First-principles data

Crystal & Space group & System & observed & Theory & Remark & Result \\
\hline
C49 TiSi2 & Cmcm & +1.5% uniaxial strain along [001] & - & PET-OMat-S (machine-learned potential) & - & lowest zone-center optical phonon frequency (negative if imaginary) 181.9 cm-1 \\
MoNbV6 & #38 & - & - & MACE-MPA-0 (machine-learned potential) & - & lowest zone-center optical phonon frequency (negative if imaginary) 160.7 cm-1 \\
Nb2Ta & #12 & uniaxial strain ε = +1.5% along [100] & - & r2SCAN meta-GGA & - & lowest zone-center optical phonon frequency (negative if imaginary) 146.3 cm-1 \\
YCo4Ga & F-43m & -3% uniaxial strain along [001], other dimensions held & - & r2SCAN meta-GGA & - & lowest zone-center optical phonon frequency (negative if imaginary) 110.6 cm-1 \\
AlNiZr2 & #25 & - & - & GGA-PBEsol & - & lowest zone-center optical phonon frequency (negative if imaginary) 82.52 cm-1 \\
V3Zn4 & #191 & - & - & GGA-PBEsol & - & lowest zone-center optical phonon frequency (negative if imaginary) 89.70 cm-1 \\
Al3BP4 & #25 & - & - & r2SCAN meta-GGA & - & lowest zone-center optical phonon frequency (negative if imaginary) 131.1 cm-1; mean phonon thermal conductivity κph at a temperature of 300 K 51.50 W m⁻¹ K⁻¹; mean κ_lat of the monoisotopic crystal at T = 300 K 51.70 W m⁻¹ K⁻¹ \\
CoMoTiV & #216 & - & - & GGA-PBEsol & - & lowest zone-center optical phonon frequency (negative if imaginary) 221.6 cm-1; λe-ph 0.185; electronic mean free path ℓ at 300 K 9.691 nm \\
Ga2MgSrZn & #119 & - & - & PET-MAD-S 1.6 (machine-learned potential) & - & lowest zone-center optical phonon frequency (negative if imaginary) 91.78 cm-1 \\
rhombohedral potassium niobate & - & uniaxial strain ε = +0.5% along [1-100] & unstrained KNbO3 (orthorhombic, Amm2): thermal conductivity 4 W/(m K) & GGA-PBEsol & doubtful: the cells may differ in a second way, such as a distortion that only some of them made, so their differences needn't come from the stated change & lowest zone-center optical phonon frequency (negative if imaginary) 176.7 cm-1; mean phonon thermal conductivity κph at a temperature of 300 K 8.271 W m⁻¹ K⁻¹; κ_lat ⊥ c at 300 K 8.062 W m⁻¹ K⁻¹; lattice thermal conductivity parallel to c (300 K) 8.689 W m⁻¹ K⁻¹; mean κ_lat of the monoisotopic crystal at T = 300 K 8.316 W m⁻¹ K⁻¹ \\
CsRb2MgBr5 & Immm & +1.5% biaxial strain in the (100) plane, other dimensions held & - & r2SCAN+D3(BJ) & - & lowest zone-center optical phonon frequency (negative if imaginary) 40.15 cm-1; mean electronic dielectric constant ε∞ 2.649; long-wavelength refractive index n∞ averaged over polarisation directions 1.628 \\
AsMn5 & #65 & constrained to the Co5As lattice & - & r2SCAN meta-GGA & doubtful & lowest zone-center optical phonon frequency (negative if imaginary) 145.7 cm-1 \\
BaPb3S6Zn2 & #12 & - & - & MACE-MPA-0+D3(BJ) (machine-learned potential) & - & lowest zone-center optical phonon frequency (negative if imaginary) -43.15 cm-1 \\
MgRhSi & #189 & - & - & PET-MAD-S 1.6 (machine-learned potential) & - & lowest zone-center optical phonon frequency (negative if imaginary) 59.68 cm-1 \\
L12 HfPt3 & Pm-3m & -1.5% biaxial strain in the (001) plane & - & r2SCAN meta-GGA & - & lowest zone-center optical phonon frequency (negative if imaginary) 109.6 cm-1 \\
SrInAlTeSe3 & Aem2 & - & - & r2SCAN meta-GGA & - & lowest zone-center optical phonon frequency (negative if imaginary) 47.58 cm-1; mean electronic dielectric constant ε∞ 5.882; long-wavelength refractive index n∞ averaged over polarisation directions 2.425 \\
LaPd2Ga & R-3m & on the lattice of LaNi2Ga & - & GGA-PBEsol & - & lowest zone-center optical phonon frequency (negative if imaginary) 112.6 cm-1 \\
ordered Cd0.5Zn0.5S0.75Te0.25 & #160 & -2% isotropic strain within the (0001) plane & - & MACE-MPA-0 (machine-learned potential) & - & lowest zone-center optical phonon frequency (negative if imaginary) 24.76 cm-1 \\
CuIn4Ni & #123 & - & - & GGA-PBEsol & - & lowest zone-center optical phonon frequency (negative if imaginary) 74.10 cm-1 \\
Ag3Hf2Rh & #99 & - & - & MACE-MPA-0 (machine-learned potential) & - & lowest zone-center optical phonon frequency (negative if imaginary) 65.71 cm-1 \\
CuAl2-type NiTa2 & - & +2% isotropic strain within the (100) plane & - & r2SCAN meta-GGA & - & lowest zone-center optical phonon frequency (negative if imaginary) 79.36 cm-1 \\
H2SeCl & P1 & at 4 GPa & - & r2SCAN+D3(BJ) & - & lowest zone-center optical phonon frequency (negative if imaginary) 36.72 cm-1 \\
CsCl-type AlIr & - & ε = -2.25% along [001], all other strain components zero & - & HSE06 hybrid DFT & - & lowest zone-center optical phonon frequency (negative if imaginary) 307.5 cm-1 \\
ordered Hf2Nb2In0.5Ga0.5 & #65 & - & - & PET-OMat-S (machine-learned potential) & - & lowest zone-center optical phonon frequency (negative if imaginary) 72.95 cm-1 \\
Ga2HgLaPd & #119 & - & - & SevenNet-l3i5 (machine-learned potential) & - & lowest zone-center optical phonon frequency (negative if imaginary) 21.89 cm-1 \\
Cu4PtTi & #216 & shear strain of +4.5% between the [110] and [001] directions & - & GGA-PBEsol & - & lowest zone-center optical phonon frequency (negative if imaginary) 67.02 cm-1 \\
Br2CaO4 & #68 & constrained to the SrO4Br2 lattice & - & rVV10 & - & lowest zone-center optical phonon frequency (negative if imaginary) 70.24 cm-1 \\
Al2InSb3 & #119 & - & - & MACE-MPA-0 (machine-learned potential) & - & lowest zone-center optical phonon frequency (negative if imaginary) 51.51 cm-1 \\
La4Mg3Ga & R-3m & - & - & MACE-MPA-0 (machine-learned potential) & - & lowest zone-center optical phonon frequency (negative if imaginary) 58.95 cm-1 \\
CuLiS4Sc2 & #121 & constrained to the LiCuSc2Se4 lattice & - & HSE06 hybrid DFT & - & lowest zone-center optical phonon frequency (negative if imaginary) 59.80 cm-1 \\
Al2GaB2P5 & Cm & +4.5% uniaxial strain along [010], other dimensions held & - & PET-OMAD-S (machine-learned potential) & - & lowest zone-center optical phonon frequency (negative if imaginary) 103.8 cm-1 \\
AtO6RbSr2 & #148 & - & - & HISS+SOC & - & lowest zone-center optical phonon frequency (negative if imaginary) 83.77 cm-1 \\